Simulation summary

Compound	System	Functional	Remark	Result
the reaction HCOOH* → COOH* + H* on Mo(321) precovered with 3.0 (CH3)3CN per nm²	1.67 nm² cell	RPBE//rev-vdW-DF2	the layer rearranges into a lower form than its reference; the layer has a lower arrangement that the search missed; counts from the reactant's rearranged layer; the search may have missed a lower arrangement of the layer	forward activation barrier from the adsorbed reactant 0.20 eV; E_a,rev (from separately adsorbed products) 1.05 eV
reaction Ir(Cp)* → Ir(cyclo[CCHCHCHCH])* + H* on Ir(100)	-	optB88-vdW//rev-vdW-DF2	the same calculation in rev-vdW-DF2 missed its lab check	forward activation barrier from the adsorbed reactant 1.46 eV
reaction Ru(cymene)(tmm)* → Ru(cymene)* + tmm* on Ru(0001) precovered with 5.0 O per nm²	1.59 nm² cell, cymene: p-cymene, tmm: trimethylenemethane	rev-vdW-DF2	this method missed its lab check on clean surfaces' barriers; the path may rise further; only an estimate, as no saddle converged	forward activation barrier from the adsorbed reactant 1.32 eV
decomposition of chemisorbed or physisorbed TiF4 to surface-bound TiF3 and F on Si/Ti-terminated Ti5Si3(0001)	-	RPBE//rev-vdW-DF2	the program warned about an electronic state; the saddle has no imaginary mode on a rigid slab; the top lies below the separated reactants or products	forward activation barrier from the adsorbed reactant -0.01 eV